Simulation summary

crystal & space group & system & method & remark & result \\
\hline
Hf$_{2}$PtAu & - & (001) thin film, thickness: approx. 13 Å, indexing: ordered cell, substitution: Sc for outermost Hf & DFT-PBEsol & - & workfunction 2.9 eV \\
tetragonal ZrTa$_{2}$N & P4/nmm & (100) surface plane, film thickness 8.2 Å & DFT-r2SCAN & - & D(E) averaged from about 0.2 eV below to about 0.2 eV above E$_{F}$ 0.741 states/eV per atom \\
monoclinic SrY$_{2}$Te$_{4}$ & P2/m & neutral Va$_{Y}$ center (site 1 of 2), 28 atoms/cell & DFT-r2SCAN & - & average outward breathing displacement of the defect's nearest neighbours -0.268 angstrom; maximum host-atom displacement 0.666 angstrom \\
monoclinic MgWSe$_{4}$ & P2/c & - & PET-OMAD-S (machine-learned potential) & - & Debye temperature derived from elastic moduli 199.4 K \\
hexagonal SrPdAu$_{4}$ & P-6m2 & Na$_{Sr}$ center, 1 out of 6 & SG4 & doubtful & D(E) averaged from about 0.4 eV below to about 0.4 eV above E$_{F}$ 0.236 states/eV per atom \\
cubic ZrFeCo$_{4}$ & F-43m & Zn$_{Fe}$ center, 1 out of 4 & DFT-r2SCAN & - & energy of substitution 0.0 eV \\
TaSi2 & P3112 & Au substituting for Ta, 1 in 9 & DFT-r2SCAN & - & a 4.759 angstrom; unit cell dimension c 6.643 angstrom; doped-site bond distance d$_{avg}$, averaged over the 10 nearest neighbours 2.772 angstrom; ΔV/V (per-atom volumes) 0.686 % \\
trigonal Mo$_{2}$C (dimolybdenum carbide) & P-31m & Re$_{Mo}$ center, 1 out of 18 & DFT-PBEsol & - & D(E) averaged from about 0.4 eV below to about 0.4 eV above E$_{F}$ 0.650 states/eV per atom \\
cubic La$_{3}$SmN$_{4}$ & Pm-3m & - & MACE-MPA-0 (machine-learned potential) & - & enthalpy of formation -1.4 eV per atom \\
tetragonal Sc$_{2}$MoCr & P4mm & neutral Va$_{Cr}$ center, 32-atom supercell, elemental reference states & DFT-HSE06 & doubtful: it includes the strain energy of another functional's geometry & formation energy 0.8 eV \\
tetragonal HfPt$_{2}$Au & P4/mmm & - & DFT-PBEsol & - & computed bandgap 0.0 eV \\
tetragonal Co$_{3}$Pt$_{5}$ & P4/mmm & (110) surface plane, film thickness 5.7 Å & DFT-r2SCAN & - & workfunction 5.2 eV \\